Simulation summary

3C-SiC:Se (F-43m, [Se] = 1.5×10²¹ cm⁻³, 3.12% of Si sites), periodic doping, neutral charge state, lattice vectors held at pristine r2SCAN values, -43m symmetry at the dopant, SOC off by HSE06 on r2SCAN geometries (remark: this method missed its lab check; another form is close in energy, and other methods may prefer it; the Fermi level is uncertain) => Fermi energy EF above the valence-band maximum (VBM) 3.008 eV
Bi-substituted Si3Ge (P-4m2, 3.12% of Ge atoms replaced, dopant density 3.8×10²⁰ cm⁻³), chemically ordered alloy, periodic neutral impurities, r2SCAN lattice of the undoped host, spin-orbit coupling neglected by TASK on r2SCAN geometries (remark: the same calculation in HSE06 missed its lab check; the Fermi level is uncertain; the sampled k-points may miss some valleys) => Fermi energy EF above the valence-band maximum (VBM) 0.984 eV
wurtzite CdS (P63mc) with an Cl-for-S substitution level of 1.39%, 2.8×10²⁰ per cm³, neutral dopant repeated periodically, cell clamped at the dopant-free r2SCAN+rVV10 lattice, SO coupling ignored by r2SCAN (remark: the same calculation in HSE06 missed its lab check) => Fermi energy EF above the valence-band maximum (VBM) 2.315 eV, shift of the absorption edge to higher energy 0.746 eV, optical (conductivity) effective mass of electrons 0.307 mₑ, unscreened plasma frequency 1.12 eV
Ce-doped MgZnO2 (Pmc2₁) with 3.12% of the Zn sites replaced by Ce (6.6×10²⁰ cm⁻³), chemically ordered alloy, periodic neutral impurities, r2SCAN lattice of the undoped host, spin-orbit coupling neglected by LAK on r2SCAN geometries (remark: the same calculation in HSE06 missed its lab check) => Fermi energy EF above the valence-band maximum (VBM) 3.597 eV, shift of the absorption edge to higher energy 0.747 eV, optical (conductivity) effective mass of electrons 0.461 mₑ, unscreened plasma frequency 1.41 eV
3C-SiC:In (F-43m, [In] = 1.8×10²¹ cm⁻³, 3.7% of C sites), periodically doped with neutral impurities, r2SCAN cell parameters from before doping, excluding SOC by HSE06 on r2SCAN geometries (remark: this method missed its lab check; dopant states pin the Fermi level, so the carrier count is an estimate) => Fermi energy EF above the valence-band maximum (VBM) 2.565 eV
silicon-doped Zn2SnO4 (P4122) (Si on 3.12% of Zn sites, 7.7 × 10²⁰ Si atoms per cm³), periodic neutral impurity centers of point group 2, first coordination shell of 4 O, pristine r2SCAN lattice vectors, non-SOC calculation by LAK on r2SCAN geometries (remark: the same calculation in HSE06 missed its lab check; another form is close in energy, and other methods may prefer it) => Fermi energy EF above the valence-band maximum (VBM) 3.521 eV, shift of the absorption edge to higher energy 1.249 eV, optical (conductivity) effective mass of electrons 0.472 mₑ, unscreened plasma frequency 2.12 eV